DFT results

Cu self-diffusion along the Σ5 (001) twist grain boundary in fcc Cu / r2SCAN meta-GGA (remark: this method missed its lab check) / E_m of the Cu vacancy along [310]: 0.20 eV / E_m of the Cu vacancy along [-130]: 0.22 eV / migration energy of the Cu self-interstitial atom (SIA) in the [310] direction: 0.19 eV / migration energy of the Cu self-interstitial atom (SIA) in the [-130] direction: 0.19 eV